Calculated properties

According to r2SCAN meta-GGA, PtGa2O5 in C2/m, no. 12 has a heat of formation of -1.5 eV/atom.
At the r2SCAN meta-GGA level, SbAs3O6 in Pc, no. 7 shows a heat of formation of -1.3 eV/atom.
According to r2SCAN meta-GGA, IrPtSb3 in R-3, no. 148 has a heat of formation of -0.3 eV/atom.
According to r2SCAN meta-GGA, TaPdPt2 in Pmmn, no. 59 has a heat of formation of -0.7 eV/atom.
At the r2SCAN+rVV10 level, CsAcS2 in R-3m shows a heat of formation of -2.2 eV/atom.
According to r2SCAN meta-GGA, DyTa4Hg5 in Cmmm, no. 65 has a heat of formation of 0.1 eV/atom.
According to r2SCAN+rVV10, Cd3In4Al in I4/mmm, no. 139 has a heat of formation of 0.1 eV/atom.
According to r2SCAN+U, BiFeWO6 in Pna2_1, no. 33 has a heat of formation of -1.9 eV/atom.
At the r2SCAN meta-GGA level, ZrPtSn in F-43m shows a heat of formation of -1.2 eV/atom.
At the r2SCAN meta-GGA level, BaReOs3Si4 in P2_1/m, no. 11 shows a heat of formation of -0.3 eV/atom.
According to r2SCAN meta-GGA, YRhGe in Pnma, no. 62 has a heat of formation of -1.1 eV/atom.
At the r2SCAN meta-GGA level, Zr5NbN6 in C2/m shows a heat of formation of -1.8 eV/atom.